First-principles data

LAK gives Ag2 Cu1 O4 P1 (P1, No. 1) (+0.8% uniaxial strain parallel to [001]) a conduction-band effective mass of 0.86 m_e.

DFT-r2SCAN gives ordered Sr0.5Ca0.5Cu2O2 (I-4m2, No. 119) (shear strain of +6.75% between the [100] and [001] directions) a hole conductivity effective mass (directional harmonic mean) of 0.849 m_e, an E(ε) − E(0) of 5.345 meV per atom and a shear stress component of 1.875 GPa.

DFT-r2SCAN gives LiLu2NbO6 (P21/c) a conduction-band effective mass of 1.34 m_e.

DFT-PBEsol gives Ru3Ga2B2 (Cmmm) a cell volume per atom of 11.2 Å³ per atom.

DFT-HSE06 predicts that Al2 Mg1 O6 Sn1 (R3, No. 146) has a calculated bandgap of 5.23 eV.

DFT-PBEsol gives Al4 As1 Bi5 Ga2 (P3m1, No. 156) (biaxial ε_∥ = -1%, (11-20) plane) an E(ε) − E(0) of 1.536 meV per atom and a ⟨σ_∥⟩ (tension positive) of -0.858 GPa.

DFT-r2SCAN gives Cr1 Pt6 V1 (P-6m2, No. 187) a bulk modulus of 248 GPa.

optPBE-vdW predicts that Co2 Mo3 Pt3 (Pmm2, No. 25) (lattice fixed to that of Mo3Ru3Co2) has an electronic DOS in a window of about ±0.2 eV centered on the Fermi energy of 0.969 states/eV per atom, a spin polarization near the Fermi level of -9.64 % and a largest on-site spin moment of 1.220 Bohr magnetons.

DFT-r2SCAN gives Co1 Sb1 V1 (F-43m, No. 216) (tetrahedral magnetic structure) a largest on-site spin moment of 1.501 Bohr magnetons and an energy with respect to the calculation started from parallel spins of 39.41 meV per V atom.

DFT (LDA) gives C16 Co2 F24 Se8 (P-1, No. 2) a largest on-site spin moment of 0.000 Bohr magnetons.

MVS predicts that HfV2C2 (R-3m) has an electronic DOS in a window of about ±0.2 eV centered on the Fermi energy of 0.389 states/eV per atom.

SevenNet-0 (machine-learned potential) predicts that LaSn (Cmcm) (+3% shear strain between [100] and [010]) has an E(ε) − E(0) of 0.855 meV per atom and a shear stress component of 0.284 GPa.

r2SCAN+rVV10 predicts that Nb2 Ni1 (Fmmm, No. 69) (chemically ordered, Fmmm) has an electronic DOS in a window of about ±0.4 eV centered on the Fermi energy of 0.823 states/eV per atom.

HSEsol gives Bi3 Sb1 Se1 Te5 (Pm, No. 6) (+1% equibiaxial strain in (001), other strain components zero) a calculated E_g^dir of 0.525 eV.

PET-OMat-S (machine-learned potential) gives Ti3AlC2 (P63/mmc) (+3% shear strain between [1-100] and [0001]) an E(ε) − E(0) of 4.058 meV per atom and a shear stress component of 3.363 GPa.

DFT-PBEsol gives Ag2 Pb1 Te3 (Cmc2_1, No. 36) (lattice fixed to that of Ag2GeTe3) an electronic DOS in a window of about ±0.4 eV centered on the Fermi energy of 0.618 states/eV per atom.

r2SCAN+rVV10 gives Mo1 Pt2 Se3 Te3 (P3m1, No. 156) a cell volume per atom of 23.7 Å³ per atom.

rMS-RPBEl gives TiMo2 (P63/mmc) an electronic DOS in a window of about ±0.4 eV centered on the Fermi energy of 0.737 states/eV per atom.

HSE06+D3 predicts that C6H4O4 (P2_1/c, No. 14) has a cell volume per atom of 10.1 Å³ per atom.

SevenNet-0 (machine-learned potential) predicts that ordered Mg0.25Cd0.75O (Cmmm, No. 65) (chemically ordered, Imma) has a formation energy from the elements of -1.42 eV/atom.

HSE12 predicts that Cd2 In1 Na1 S4 (Cm, No. 8) (lattice fixed to that of AgCd2InS4) has a calculated E_g^dir of 2.713 eV and a median photon energy hν for optical transitions of 7.479 eV.

EAM (force field) gives Ag1 Au1 (I4_1/amd, No. 141) (initial symmetry I41/amd) a C44 of 53.20 GPa, a ν_H of 0.387, a polycrystalline longitudinal elastic wave velocity v_l of 3.493 km s⁻¹, a polycrystalline transverse sound velocity of 1.499 km s⁻¹ and a Debye temperature (elastic) of 197.2 K.

SevenNet-0 (machine-learned potential) gives Al3 Co2 Ni1 (P3m1, No. 156) a lowest optical phonon frequency at Γ (imaginary shown as negative) of 71.08 cm⁻¹.

DFT-r2SCAN gives Pd1 Rh1 Ti6 (Pm-3, No. 200) (lattice fixed to that of V6RhPd) a polycrystalline longitudinal elastic wave velocity v_l of 6.644 km s⁻¹, a polycrystalline transverse sound velocity of 2.489 km s⁻¹ and a Debye temperature (elastic) of 353.2 K.